First-principles data

GW (G0W0 from r2SCAN) gives GaAlAsSb (P1) a calculated width of the largest electronic gap close to E<sub>F</sub> of 1.081 eV and a calculated occupied-unoccupied gap of 1.081 eV.

Experiment gives V2O3 (R-3c) a work function of 4.9 eV (average for clean surface). r²SCAN gives the (100) surface of V2O3 (C2/m) (9.9 Å film) a work function φ of 4.9 eV.

SOGGA predicts that the iridium germanide IrGe (Pnma) has a density of states N(E) averaged over approximately E<sub>F</sub> ± 0.2 eV of 0.558 states/eV per atom.

SevenNet-l3i5 (machine-learned potential) gives a (0 0 1) slab of intermetallic IrCo<sub>2</sub> (C2/m) (5.8 Å thick film) a surface energy γ of 2.6 J m⁻².

MS-B86bl gives neutral Cd on the Te site (next to 2 Cd and 2 Zn) in Cd<sub>4</sub>ZnSeTe<sub>4</sub> (I-4m2) (pure-element reservoirs, 30-atom supercell) (remark: doubtful: it includes the strain energy of another functional's geometry) a defect formation energy of 3.1 eV.

LDA gives a (0 0 1) slab of strontium iridium silicide SrIrSi (P2<sub>1</sub>3) (9.7 Å thick film) a work function φ of 1.7 eV.

r²SCAN gives a 2D sheet of InAsS<sub>3</sub> a lattice parameter a of 3.697 Å, a b-axis length of 6.365 Å and a z<sub>max</sub> − z<sub>min</sub> of the atomic positions of 6.361 Å.

r2SCAN+D3(BJ)-ATM gives Cd substituting for V in VPd3 (Pm-3m) (1 in 8) (remark: doubtful: it includes the strain energy of another functional's geometry) a ΔE<sub>sub</sub> of -0.5 eV.

vdW-DF-cx predicts that CsRbH<sub>2</sub>Br<sub>4</sub> (I422) has a volume of 32 A^3/atom.

GGA-PBEsol predicts that a (1 1 0) slab of Pb<sub>4</sub>SSe<sub>2</sub>Te (P4/mmm) (12.3 Å thick film) has an electron affinity χ of 3.7 eV.

r²SCAN predicts that a neutral Pt-on-Ir antisite in Sr6IrPt (P-31c) (32-atom cell) has a density of states N(E) averaged over approximately E<sub>F</sub> ± 0.4 eV of 0.597 states/eV per atom.

PBEsol+DMFT gives the (001) surface of FeCr2S4 (C2/m) (10.2 Å film) a calculated band-gap energy of 0.0 eV.

HSE06 gives a (10-10) slab of intermetallic SrAu<sub>2</sub>AgZn<sub>2</sub> (P-3m1) (3.9 Å thick film) a calculated band-gap energy of 0.0 eV.

HSE06 gives a neutral missing Sc atom (site 2 of 3) in scandium indium aluminum nitride Sc<sub>6</sub>InAlN<sub>8</sub> (P-42m) (pure-element reservoirs, 32-atom supercell) (remark: doubtful: it includes the strain energy of another functional's geometry) a defect formation energy of 9.9 eV.

EAM (force field) predicts that a (10-10) slab of intermetallic WPt<sub>3</sub> (P6<sub>3</sub>/mmc) (9.5 Å thick film) (remark: doubtful: this method may have relaxed the cell to another structure than the given one) has a surface energy γ of 1.9 J m⁻².

rev-vdW-DF2 gives the hafnium tin platinum selenide HfSnPt<sub>2</sub>Se<sub>8</sub> (P2/m) a calculated occupied-unoccupied gap of 0.030 eV.

GGA-PBEsol gives a (1 0 0) slab of intermetallic Sr<sub>2</sub>MgBi<sub>2</sub> (Cmc2<sub>1</sub>) (9.7 Å thick film) an electron affinity χ of 3.4 eV.

HSE03 predicts that a (11-20) slab of strontium nickel copper silicide Sr<sub>2</sub>NiCu<sub>3</sub>Si<sub>2</sub> (P3m1) (6.1 Å thick film) (remark: doubtful: it includes the strain energy of another functional's geometry) has a surface energy γ of 1.1 J m⁻².

GGA-PBEsol gives Ru incorporated on the Fe sublattice (site 2 of 3) in iron cobalt nickel boride Fe<sub>4</sub>Co<sub>3</sub>NiB<sub>4</sub> (Amm2) (1-in-12 replacement) a density of states N(E) averaged over approximately E<sub>F</sub> ± 0.4 eV of 0.933 states/eV per atom, a spin polarization near E<sub>F</sub> of -27.46 %, a total magnetization of the cell of 26.19 Bohr magnetons and a highest spin magnetic moment among all atomic sites of 1.723 Bohr magnetons.

HSE06 predicts that a (1 0 0) slab of palladium selenide Pd<sub>3</sub>Se (Cmcm) (11.5 Å thick film) has a work function φ of 4.3 eV.

HISS gives a (11-20) film of SrAlSiH (about 8 Å thick, with Cl for the outermost H) a calculated band-gap energy of 1.2 eV.

r2SCAN+D3(BJ) gives Y<sub>2</sub>CBr<sub>2</sub> (C2/m) a calculated band-gap energy of 1.2 eV.

r2SCAN+rVV10 gives a 2D sheet of MnNiSTe (R3m) (3 layers thick) (remark: doubtful) a density of states N(E) averaged over approximately E<sub>F</sub> ± 0.2 eV of 0.436 states/eV per atom, a spin polarization near E<sub>F</sub> of 38.09 % and a highest spin magnetic moment among all atomic sites of 4.099 Bohr magnetons.

PBEsol+DMFT gives Sn substituting for Al (next to 6 Al, 4 Fe and 4 Ni) in Fe2NiAl3 (P4/mmm) (1 in 12) a largest lasting magnetic moment of any d shell in the paramagnetic regime of 0.440 Bohr magnetons and a max. instantaneous d moment of 1.672 Bohr magnetons.